crystal  space group  case  functional  remark  result
Al_3 adsorbed on pristine rutile TiO₂(110)  -  lowest-energy geometry found, no chemical reaction with the support  r2SCAN+rVV10  this method missed its lab check; an atom lies within the surface; the lowest form lies wholly beneath the top layer; the intact adatom is only metastable; depends on the slab's thickness  island binding energy per atom with respect to well-separated adatoms (> 0 if bound) -0.27 eV; ΔE for detaching one adatom to infinite separation on the surface -0.72 eV
alpha-cristobalite SiO₂ (101) surface carrying 4.9 × 10¹⁴ single silanols/cm²  -  band of the S-H stretch of SH bonded to Mo (one mode per cell) at the reacting site after the step O-MoCl4* + H2S → O-MoCl3(SH)* + HCl (earlier: MoCl5 binds at O-H and loses Cl as HCl), cell covering 1.6 square nanometres  DFT (PBEsol)  not checked against measurements; the product may have lower forms  out-of-plane IR intensity per cell 0.0 km/mol
a 5-atom Sn cluster on Ag(111)  -  unreacted with the surface  RPBE  the same calculation in r2SCAN+rVV10 missed its lab check  E_upright/heaped − E_flat 0.51 eV
β-Si₃N₄(0001) with surface densities of 6.0 nm⁻² for NH₂ and 6.0 nm⁻² for NH  -  band of the symmetric N-H stretch of NH2 bonded to Hf (the lower in wavenumber of 2 such; one mode per cell) at the reacting site after the step N-HfCl2(NH2)* + NH3 → N-HfCl(NH2)2* + HCl (earlier: HfCl4 binds at N-H and loses Cl as HCl, then NH3 replaces the grafted group's Cl with NH2, releasing HCl), cell covering 1.5 square nanometres  r2SCAN+rVV10  not checked against measurements; the product may have lower forms  out-of-plane IR intensity per cell 0.3 km/mol
gallium zinc oxide (amorphous, 5 Ga per 1 Zn)  -  O atom (bonded to 3 Ga and 1 Zn; to 3 Ga without the defect; 3.94 Å from the defect) at an O vacancy (charge +2; the missing O was bonded to 2 Ga and 1 Zn; nearest metals Ga at 2.1 Å, Ga at 2.5 Å, Zn at 2.6 Å, Ga at 2.9 Å and Ga at 3.3 Å)  HSE06 on r2SCAN geometries  such values missed their lab check; a learned potential made the glass; includes a lasting rearrangement of the glass  ¹⁷O quadrupolar coupling constant C_Q 4.41 MHz
amorphous In-Ga oxide (In:Ga = 1:1)  -  In atom (bonded to 5 O; 3.71 Å from the defect) at an O vacancy holding one H (charge +1; as H on metal; the missing O was bonded to 3 Ga; nearest metals Ga at 1.7 Å, Ga at 2.0 Å, Ga at 2.3 Å, Ga at 3.3 Å and In at 3.5 Å)  r2SCAN meta-GGA  not checked against measurements; a learned potential made the glass; without the cell's charged background, about 0.2 eV higher per unit of positive charge; with the core hole its sign may differ  initial-state In 1s core-level binding energy shift relative to the In average in the defect-free film -0.01 eV; initial-state ΔBE(In 1s) vs. the same atom without the defect 0.06 eV
Sn-doped (112̄3)[11̄00] symmetric tilt grain boundary in hcp Ru  -  taking the place of ruthenium atoms, 3.63 solute atoms per square nanometre  PBEsol + Landauer transport  the same calculation in r2SCAN missed its lab check on pure metals' clean boundaries; may not be converged  ΔRA relative to the clean boundary 0.040 fΩ m²; specific resistance 0.688 fΩ m²; electron reflection coefficient R (mean) 54.4 %; ballistic Landauer conductance per unit area 0.7900 ×10¹⁵ S/m²
shorted FeCAP made of (001)-oriented Pca21 HfO₂ and Zr(0001) electrodes  -  thickness 8 cation layers, hcp-Zr strained to the film's in-plane lattice, single domain, abrupt interfaces, cubic fluorite as the polarization reference  PBEsol on r2SCAN+rVV10 geometries  the same calculation in HSE06 missed its lab check; the electrode is strained by up to 7.1%; an electrode reconstructed  φ_Bn at the interface where P points from the electrode into the film 0.89 eV; electron Schottky barrier height with polarization pointing toward the interface 1.14 eV; hole injection barrier at the electrode from which the polarization points away 3.49 eV; Schottky barrier for holes Φ_Bp (P toward the contact) 3.24 eV
bare Mo(110) surface  -  C atom (bonded to 3 H and O; one of 3 alike) of intact adsorbed Si(nPr)(OMe)3, adsorption density 0.65 nm⁻²  RPBE ΔSCF on r2SCAN+rVV10 geometries  not checked against measurements; at best metastable, as a reacted form is lower  core-level C 1s binding-energy shift (relative to C bonded to 3 H and O in gaseous Si(nPr)(OMe)3, a mean over 3 such atoms, after adding the adsorbate-free surface's work function) -0.94 eV
hydroxylated m-HfO₂(1̄11) with 2.3 terminal and 2.3 bridging OH per nm²  -  reaction O-H* + SiH(NMe2)3 → O-SiH(NMe2)2* + HNMe2 (first ligand exchange), calculated in a cell of 1.31 square nanometers  transition-state theory on r2SCAN+rVV10  this method missed its lab check on barriers; a higher saddle may lie on the way  base-10 log of the elementary-step rate constant, in s⁻¹, from the adsorbed initial state at 100 °C 6.5; base-10 log of the elementary-step rate constant, in s⁻¹, from the adsorbed initial state at 200 °C 7.7; base-10 log of the elementary-step rate constant, in s⁻¹, from the adsorbed initial state at 300 °C 8.5; base-10 log of the elementary-step rate constant, in s⁻¹, from the adsorbed initial state at 400 °C 9.0
rock salt-type AlN:In,Y (16.7% In, 16.7% Y, relative to all cations)  -  zero external stress, random alloy modelled by one Al₃₂In₈Y₈N₄₈ SQS  r2SCAN meta-GGA  not checked against measurements  cell length a 4.363 Å
ordered Ga₀.₈₇₅Al₀.₁₂₅As  F4̄3m  Al-site Ge (GeAl), chemically ordered alloy  r2SCAN with HSE06 band edges  this method missed its lab check  most positive stable charge state 1 e; minimum stable charge state 0.00 e
the reaction Ru(dmbd)(CO)3* → Ru(CO)3* + dmbd* on Al-terminated RuAl(100) precovered with 22.3 Ru per nm²  -  1.61 nm² cell, dmbd: 2,3-dimethylbutadiene  harmonic transition-state theory on optB88-vdW//rev-vdW-DF2  the same calculation in rev-vdW-DF2 missed its lab check on clean surfaces' barriers; an adsorbed state may be short-lived; it may split as it lands; the surface itself rearranges; the layer rearranges into a higher form than its reference, and a lower one may exist; the search may have missed a lower arrangement of the layer; no saddle was found on the path; may be too fast, as any rise to the separated fragments isn't counted  log10 of the rate constant of the forward reaction in s⁻¹ at 200 °C 11.1; log10 of the rate constant of the forward reaction in s⁻¹ at 300 °C 11.6; log10 of the rate constant of the forward reaction in s⁻¹ at 400 °C 11.9
rock-salt ZrN  -  Zr-site Ti (TiZr)  RPBE  not checked against measurements  relaxation volume ΔV_rel -4.3 Å^3; biaxial strain coefficient of the formation energy, (001) plane, tensile strain positive 100 meV/%; dE_f/dε (uniaxial stress ∥ [100], tensile ε > 0) 41 meV/%
amorphous Ga₂O₃  -  Ga atom (with a share of the trapped electrons; neighbours O at 1.91, 1.91 and 1.92 Å; nearest metal Ga at 2.53 Å; 1.49 Å from the defect) at an O vacancy with one H 3.0 Å away (charge -1; as H on metal; the missing O was bonded to 3 Ga; the metals nearest to the vacant site are Ga at 1.5 Å, Ga at 1.8 Å, Ga at 2.3 Å, Ga at 3.2 Å and Ga at 3.5 Å)  r2SCAN ΔSCF  not checked against measurements; a learned potential made the glass; metals trap two of the electrons; without the cell's charged background, about 0.2 eV higher per unit of positive charge  core-electron binding energy shift ΔCEBE of Ga 2p from the Ga mean in the defect-free film -0.31 eV
amorphous In2O3  -  O atom (bonded to 3 In; 2.75 Å from the defect) at an O vacancy with one H 3.3 Å away (charge -1; as H on metal; the missing O was bonded to 3 In; the metals nearest to the vacant site are In at 1.4 Å, In at 1.9 Å, In at 2.3 Å, In at 3.1 Å and In at 3.8 Å)  r2SCAN meta-GGA  such values missed their lab check; a learned potential made the glass; metals trap two of the electrons, and in HSE06 such forms are almost never as stable as charge +1  ¹⁷O quadrupolar coupling constant C_Q 4.27 MHz; quadrupolar asymmetry 0.37
wurtzite polymorph of Zn₀.₆₇Mg₀.₃₃O with S substituting for 8.33 of every 100 anions  -  zero external stress, random alloy modelled by one Zn₃₂Mg₁₆O₄₄S₄ SQS  HSE06 on r2SCAN+rVV10 geometries  this method missed its lab check  theoretical E_g (counting any defect levels) 3.14 eV
surface decomposition of Al(CH₃)₂F* to Al(CH₃)₂* + F* on the Al termination of Ni₂Al₃(101̄1)  -  -  rev-vdW-DF2  this method missed its lab check  forward activation barrier from the adsorbed reactant 0.51 eV; transition-state energy referenced to the vapor-phase reactant -1.20 eV
2L In₂S₃ (α-In₂Se₃ type, fourfold sides outward, AbBcA BaCcB)  -  anion sites in capitals, lowest plane first, at a biaxial strain of -2%  DFT-LDA  not checked against measurements; a layer's own planes slip at some shifts, so it may keep its form only by symmetry  valence band maximum with respect to the top-surface vacuum level -5.429 eV; energy of the conduction band bottom with the top-side vacuum level set to zero -4.431 eV
Nb-doped Cu(100) (one substitutional dopant, site 3.6 Å below the surface)  -  -  rev-vdW-DF2  this method missed its lab check on pure metals  Nb_Cu defect formation energy with chemical potentials from solid Nb and solid Cu 1.21 eV; E_seg (vs. equivalent site 5.4 Å deep, negative when this site is preferred) 0.10 eV
a-InGaZnO₄ (cooled at 3 K/ps) with interstitial H  -  structure 1, 168 atoms per cell  HISS + transition-state theory with r2SCAN prefactors  a learned potential made the glass; the activation energy is too high, to judge by measurements; corrected for the glass's own relaxation  log10 of the frequency factor D_0 for diffusion in cm²/s, charge +1, 100–400 °C -0.5
one Ti atom dissolved in the fluorosilicate dielectric (SiOF) with 7% F  -  charge state 0, averaged over cells  HSE06 on r2SCAN geometries  not checked against measurements; the glass is a bond-switching model; charge or spin leaves the guest in some cells; a lower path may be missing  energy barrier to migrate 10 Å from the most stable site 2.20 eV
pristine Ir(111)  -  band of the symmetric N-C stretch of CH3 bonded to N (one mode per cell) at the reacting site before the step NMe2* + H* → HNMe2 (earlier: HNMe2 dissociates at a bond to H), cell covering 1.0 square nanometres  DFT (PBEsol)  -  bond length averaged over the stretching bonds 1.464 Å
sapphire (Al₂O₃)  -  Al-site Y paired with Al-site Ga (YAl–GaAl), charge +1, spin 1/2, about C1 symmetry, nucleus: Y with 8 O at 2.07 to 3.07 Å, part of the defect, 4.24 Å from the atom with the most spin  HSE06 hybrid DFT  the isotropic part lacks core polarization  isotropic part of the ⁸⁹Y hyperfine tensor -5.39 MHz; ⁸⁹Y dipolar hyperfine coupling constant T (A∥ = A_iso + 2T) -1.99 MHz
VSi₂  P6₂22  N trapped at a vacancy of Si, N coordinated by 1 Si and 3 V  PBEsol on rescaled r2SCAN geometries  not checked against measurements  ZPE-uncorrected E_bind(N_i–vacancy) with attraction taken as positive 1.55 eV; N–vacancy binding energy (relative to interstitial N, positive for attraction, with r2SCAN ZPE correction) 1.58 eV
amorphous In-Ga oxide (In:Ga = 2:1)  -  H atom (neighbours Ga at 1.67 Å (which has 4 O), In at 2.07 Å (5 O); nearest O at 2.36 and 2.39 Å) at an O vacancy holding one H (charge -1; as H on metal; the missing O was bonded to 3 In and 1 Ga; nearest metals In at 1.9 Å, Ga at 2.1 Å, In at 2.1 Å, In at 2.6 Å and In at 3.3 Å)  HSE06 on r2SCAN geometries  such values missed their lab check, which had only other elements; a learned potential made the glass; the structure isn't a minimum in HSE06; it may ionize in a larger cell; metals trap two of the electrons, and in HSE06 such forms are almost never as stable as charge +1  ²H quadrupole coupling constant C_Q 0.053 MHz; quadrupolar asymmetry 0.51
hydroxylated hexagonal La2O3(0001), with 10.0 OH per nm²  -  W atom (in F5W; bonded to 5 F, and to 2 O of the surface) of the adsorbed product of the step O-H* + WF6 → O-WF5* + HF, coverage 0.83 per nm²  PBEsol ΔSCF on r2SCAN+rVV10 geometries  its lab check passed, but had no case like this; one of several forms of this termination; the surface is metastable, as it has a lower form; its calibration, in a metal, may not carry over; the product may have lower forms; a little less sure, as it converged slowly; less sure for a transition metal in a compound  E_B(W 4f7/2) (adsorbate-free surface E_vac = 0, calibrated to one experimental line) 39.19 eV
pre-reaction complex of the gas-phase protolysis ReF₆ + N₂H₄ → Re(NH₂NH)F₅ + HF  -  total electron spin 1/2  PBE0-D3(BJ)//ωB97X-D3(BJ)  not checked against measurements; spin-contaminated; strong spin-orbit coupling is left out  enthalpy relative to the separated reactants at 298 K -72.2 kJ/mol
gallium zinc oxide (amorphous, 1 Ga per 1 Zn)  -  O atom (bonded to 1 Ga and 3 Zn; 3.61 Å from the defect) at an O vacancy (charge +2; the missing O was bonded to 3 Ga; nearest metals Ga at 1.8 Å, Ga at 2.2 Å, Ga at 2.5 Å, Zn at 2.9 Å and Zn at 3.8 Å)  HSE06 on r2SCAN geometries  such values missed their lab check; a learned potential made the glass; includes a lasting rearrangement of the glass  ¹⁷O quadrupolar coupling constant C_Q -1.19 MHz
ZnTe  F4̄3m  under [111] uniaxial tensile stress  r2SCAN meta-GGA  on a k-mesh that may miss the band edges  theoretical band gap at 12.5% tensile strain 0.99 eV; theoretical band gap at 13.5% tensile strain 1.00 eV; theoretical band gap at 15% tensile strain 1.02 eV; theoretical band gap at 17.5% tensile strain 1.28 eV
Si-Br scission by HF₂⁻ (aq., Si(SiH₃)₃-Br cluster for post-halogen-etch Si)  -  associative pathway, 6 additional explicit waters, etchant concentration 1 mol/L  PBE0-D3(BJ)/SMD//B3LYP-D4  this method missed its lab check; no saddle was found, so a constrained structure stands in for it  ΔG_TS2 relative to the free reactants (Si-Br breaking, T = 25 °C) -5.5 kJ/mol
amorphous In-Ga-Zn-O (In:Ga:Zn = 10:1:1)  -  O atom (bonded to 3 In; 3.26 Å from the defect) at an O vacancy (charge 0; the missing O was bonded to 2 In and 1 Ga; nearest metals In at 1.7 Å, Ga at 1.8 Å, In at 2.6 Å, Zn at 3.7 Å and Ga at 3.8 Å)  HSE06 on r2SCAN geometries  such values missed their lab check; a learned potential made the glass  ¹⁷O quadrupolar coupling constant C_Q 5.96 MHz